Simulation summary

DFT (PBEsol) run on K3RbCl8F4 [I4/mmm] finished: CBM effective mass = 0.48 m₀
DFT (PBEsol) run on Y3IrPd2Al3 [P31m], substitutional Pt impurity at the Pd site, on 1 of 6 sublattice sites finished: substitution energy = -0.8 eV